r2SCAN gives trigonal magnesium zinc fluoride (Mg<sub>2</sub>ZnF<sub>6</sub>) (P-3m1, #164) an energy above hull (E<sub>hull</sub>) of 72 meV per atom, an E<sub>coh</sub> of 4.48 eV per atom and a ρ of 3.75 g/cm^3. r2SCAN predicts that hexagonal Y-Hg compound YHg<sub>2</sub> (P6/mmm, #191) has a nearest-neighbour Hg–Hg distance of 2.81 Å and an Y–Hg nearest-neighbor distance of 3.31 Å. r2SCAN+rVV10 predicts that orthorhombic At1 Br5 Zr2 (Amm2, #38) has a Zr–Br nearest-neighbor distance of 2.68 Å and a Zr–At nearest-neighbor distance of 3.00 Å. r2SCAN gives tetragonal Mn-Co-Ni compound Mn<sub>3</sub>CoNi<sub>12</sub> (P4/mmm, #123) a Co–Ni nearest-neighbor distance of 2.45 Å, a nearest-neighbour Ni–Ni distance of 2.45 Å and a Mn–Ni nearest-neighbor distance of 2.50 Å. r2SCAN predicts that triclinic F1 La3 Mo4 O16 (P-1, #2) has a r2SCAN gap without SOC of 4.00 eV. r2SCAN predicts that Ti2Pt8Si (Immm) has a DOS at E<sub>F</sub> with SOC of 0.24 per eV per atom and a cohesive energy per atom with spin-orbit coupling (SOC) of 5.79 eV per atom. r2SCAN+rVV10 predicts that monoclinic niobium(V) oxytriiodide (NbOI<sub>3</sub>) (C2, #5) has an electron effective mass of 4.70 m_e. r2SCAN predicts that orthorhombic sodium sulfocyanate (NaSCN) (Pnma, #62) has a VB1–VB2 splitting of 0.00 eV. r2SCAN predicts that Sr2Gd2Ge2O (I4/mmm) has an optical reflectivity R at 450 nm of 42 %, an optical reflectivity R at 550 nm of 38 %, an optical reflectivity R at 633 nm of 39 % and an optical reflectivity R at 650 nm of 40 %. r2SCAN gives orthorhombic yttrium copper nitride (Y<sub>3</sub>CuN) (Cmcm, #63) a bulk modulus B of 82.4 GPa. r2SCAN gives orthorhombic Ba-Cu-Al compound BaCu<sub>2</sub>Al<sub>3</sub> (Cmcm, #63) a ħω_p (intraband, unscreened) of 3.04 eV, a minimum unscreened plasma energy over polarizations of 1.94 eV, a lowest plasmon energy of 11.97 eV, a solar absorptance at zero transmittance of 42 %, a daylight transmittance of a 10 nm film of 18 % and a width of the hyperbolic region of 0.00 eV. r2SCAN predicts that monoclinic Sc-Mg-Ag compound ScMg<sub>3</sub>Ag (C2/m, #12) has a small-sphere absorption in water over the 400–700 nm range of 18 μm²/μm³ and a small-sphere absorption in water over the 700–1350 nm range of 4.9 μm²/μm³. r2SCAN predicts that rhombohedral barium aluminum iridium oxide (Ba<sub>2</sub>AlIr<sub>3</sub>O<sub>12</sub>) (R-3m, #166) has a d ln M/d ln V of 0.48 and a bulk modulus B of 111 GPa. r2SCAN gives tetragonal hafnium iron phosphide (Hf<sub>4</sub>FeP) (P4/mcc, #124) a number of electrons in occupied 5d states per Hf atom of 3.1, a centroid of the occupied Hf 5d PDOS (E<sub>F</sub> = 0) of -1.92 eV, a number of electrons in occupied 3d states per Fe atom of 6.8, a centroid of the occupied Fe 3d PDOS (E<sub>F</sub> = 0) of -2.36 eV, a number of electrons in occupied 3p states per P atom of 3.6 and a centroid of the occupied P 3p PDOS (E<sub>F</sub> = 0) of -4.63 eV. r2SCAN+rVV10 shifted to the HSE06 gap gives AuGa5Te8 (C2) a refractive index at 589 nm at 41° to the c axis of 3.75, a real part of the refractive index at 589 nm with the electric field 41° off the a axis of 3.90 and a refractive index along the b axis at 589 nm of 4.08. r2SCAN predicts that trigonal cesium calcium tin fluoride (Cs<sub>3</sub>CaSn<sub>2</sub>F<sub>9</sub>) (P-3m1, #164) has a calculated smallest direct gap of 3.62 eV and a calculated band gap with SOC of 3.18 eV.